Simulation summary

When the reaction [C4H9S]* + ZnEt2 → Et* + [C4H9S]ZnEt (ZnEt2 = diethylzinc) at a full inhibitor layer of butanethiol (bound by BuSH + OH* → C4H9S* + H2O; 3.3 per nm²), less one molecule per cell, on a-HfO2 (6.7 OH/nm²) (slab cell with a surface area of 1.19 nm²) is calculated with r²SCAN+rVV10 (remark: not checked against measurements; one patch of a glass that a learned potential made), the transition-state energy (relative to the separated reactants) is 0.17 eV, the activation barrier (from the adsorbed state) is 0.93 eV, the reaction energy (from the separated reactants to the adsorbed products) is 0.10 eV and the reaction energy (from the separated reactants to the separated products) is 1.86 eV. When the reaction WOCl4 → WOCl3* + Cl* at a full inhibitor layer of butanethiol (bound by BuSH → C4H9S* + ½ H2; 6.1 per nm²), less one molecule per cell, on bare W(110) surface (slab cell with a surface area of 1.48 nm²) is calculated with r²SCAN+rVV10 (remark: not checked against measurements; a lower path may exist; its electronic state is in doubt; the inhibitors move aside, over an unknown barrier; the reference layer relaxed to a lower form; the top may be a constrained point on the way into the layer), the transition-state energy (relative to the separated reactants) is -1.42 eV.